Computed values

formula; space group; system; theory; remark; energy of formation [eV]
Al1 Ga1 P2; R3m, rhombohedral; neutral phosphorus-site vacancy (V(P)) (next to 3 Al and 1 Ga), 28 atoms per supercell, pure elements as reference; r2SCAN; doubtful: it includes the strain energy of another functional's geometry; 4.65
Ca3 Se4 Sn1; Pmmm, orthorhombic; neutral fluorine interstitial defect (F(i)), 32 atoms per supercell, pure elements as reference; r2SCAN; -; -3.15